Computed values

crystal	system	theory	average Sn–O(ligand) bond length [angstrom]	average tin–water bond length [angstrom]	nHB donated to outer-shell waters	count of accepted hydrogen bonds from outer-sphere water
aqueous [Sn(NO₃)(H₂O)₃]⁺ ion	seesaw, singlet, ligand bound by 1 O; ligand, in any protonation state: nitrate	B3LYP-D4/C-PCM with 12 explicit outer waters	2.360	2.380	6	3